DFT results

According to rev-vdW-DF2, SiCH3 adsorbed on Si-terminated Mo5Si3(110) (remark: this method missed its lab check) has a formation energy E_f with respect to gaseous CH4, SiH4 and H2 of -0.46 eV.
According to r2SCAN+rVV10, the reaction Ge-O-H* + SiH(NMe2)3 → Ge-O-SiH(NMe2)2* + HNMe2 (next cycle's ligand exchange; following O-H* + GeCl4 → O-GeCl3* + HCl and then O-GeCl3* + H2O → O-GeCl2(OH)* + HCl and then O-GeCl2(OH)* + H2O → O-GeCl(OH)2* + HCl and then O-GeCl(OH)2* + H2O → O-Ge(OH)3* + HCl; the grafted Ge is bonded to one O of the surface) on (101) face of α-cristobalite (SiO2) bearing 4.9 single silanols (≡Si–OH) per square nanometre (1.63 nm² supercell) (remark: not checked against measurements) has a reactant adsorption energy (negative if bound) of -1.23 eV, a reaction energy from separated reactants to separated products of -1.06 eV, a final-state energy with the by-product desorbed, referenced to the isolated reactants (best site found) of -1.19 eV, an energy change on going from infinitely separated reactants to surface-bound products, before any desorb of -1.61 eV and a ΔE for desorption of the volatile product of 0.55 eV.
According to harmonic transition-state theory on RPBE//rev-vdW-DF2, the reaction CH3OH* → CH3O* + H* on Mo(110) precovered with 2.9 (CH3)3CN per nm² (1.75 nm² cell) (remark: the reactant is unbound in this method, so this means little) has a lg(k_fwd/s⁻¹) at 200 °C of 11.3, a lg(k_fwd/s⁻¹) at 300 °C of 11.6 and a lg(k_fwd/s⁻¹) at 400 °C of 11.8.
At the r2SCAN+rVV10//rev-vdW-DF2 level, the reaction Al(CH2CHCH2)(N(CH3)2)* → Al(CH2CHCH2)* + N(CH3)2* on Al-terminated NiAl(100) (remark: this method puts whole depositions too far uphill) shows an energy change of the surface reaction, each species adsorbed on its own of -0.07 eV.